Computed values

Q: What does GGA-PBEsol give for Ti₆SnN₃ (space group Cmcm) (compare: mixture)?
A: The PBEsol equilibrium volume is 12.74 Å³ per atom, the PBEsol formation energy is -1.355 eV atom⁻¹ and the largest magnetic moment on any atom in GGA-PBEsol is 0.00 Bohr magnetons.

Q: What does GGA-PBEsol give for Sc₆Al₂N (space group Fm-3m) (compare: mixture)?
A: The PBEsol equilibrium volume is 18.81 Å³ per atom, the PBEsol formation energy is -0.737 eV atom⁻¹ and the largest magnetic moment on any atom in GGA-PBEsol is 0.00 Bohr magnetons.